First-principles data

Compound & Space group & Method & ΔH$_f$ [eV/atom] \\
\hline
Mn2Co4Ga & P4mm & r2SCAN & -0.2 \\
LiZrPtAl & F-43m & r2SCAN & -1.0 \\
Fe$_2$CuAuP$_2$ & Cm & r²SCAN+rVV10 & -0.2 \\
Y$_2$CoSnO$_6$ & P2$_1$/c & r²SCAN+U+rVV10 & -2.8 \\
Zr18Ti5Mo3Co2 & P-6m2 & r2SCAN & 0.0 \\
SrMnWO$_6$ & F$\bar{4}$3m & r²SCAN+U & -2.3 \\
TaMn & Pm$\bar{3}$m & PBEsol & -0.2 \\
Bi$_3$GaSe$_6$ & Pnma & r²SCAN+rVV10 & -0.5 \\
NiSc$_3$O$_6$ & P$\bar{3}$m1 & r²SCAN+U & -3.0 \\
FeTiO3F & P41 & r²SCAN+U & -2.7 \\
ScAs$_3$Se$_6$ & R$\bar{3}$m & r²SCAN+rVV10 & -0.5 \\
CuSc2O3(TeO3) & Pca21 & r²SCAN+rVV10 & -2.4 \\
Cu2SnPS4F & P212121 & r²SCAN+rVV10 & -0.7 \\
FePtCr2RhTe4 & P3m1 & r2SCAN & -0.2 \\
MnZr$_3$C & P4/nmm & r2SCAN & -0.3 \\
Ho$_8$Os$_6$Ir$_{18}$B$_5$ & Pm$\bar{3}$m & r2SCAN & -0.6 \\